Calculated properties

* lithium orthoniobate in I-43m, As_{O} defect (next to 5 Li and 1 Nb), site fraction 1/16: TM net spin moment of the cell 1 μB, largest spin moment on one atom 0.351 μB
* M-type lutetium tantalate, H_{O} defect (3-fold site), doped with 6.25% hydrogen: PBEsol net spin moment of the cell 1 μB, largest spin moment on one atom 0.532 μB
* hexagonal diamond Si in P63/mmc, Au substituting for Si, 1 in 48: PBEsol (remark: doubtful) net spin moment of the cell 0.206 μB, largest spin moment on one atom 0.016 μB
* Mg3N8Si4Zn in P1, O_{N} defect (site 2 of 8), doped with 6.25% oxygen: r2SCAN net spin moment of the cell 0.999 μB, largest spin moment on one atom 0.233 μB
* F2O6P2Te in P-3, neutral Va_{F} defect, 33-atom supercell: r²SCAN+D3(BJ) net spin moment of the cell 1 μB, largest spin moment on one atom 0.263 μB
* wurtzite-stannite copper zinc silicon sulfide, W_{Si} defect, site fraction 1/4: r²SCAN+D3(BJ) net spin moment of the cell 2 μB, largest spin moment on one atom 1.078 μB
* BrCl2OTa in C2/m, S_{Cl} defect (2-fold site), site fraction 1/12: r²SCAN+D3(BJ) net spin moment of the cell 1 μB, largest spin moment on one atom 0.714 μB
* MnO7Si2Sr2 in P-42_1m, neutral Va_{Mn} defect, 48-atom supercell: PBEsol net spin moment of the cell 13 μB, largest spin moment on one atom 3.923 μB